LAK run on AcOBr (P4/nmm) finished: calculated band gap = 4.9 eV
r²SCAN run on Fe6PtNi2 (C2/m) finished: calculated band gap = 0.0 eV
HSEsol run on Mo8Cr (I4/mmm) finished: calculated band gap = 0.0 eV
r²SCAN run on Mg3La3Ir2Au (P-62m) finished: calculated band gap = 0.0 eV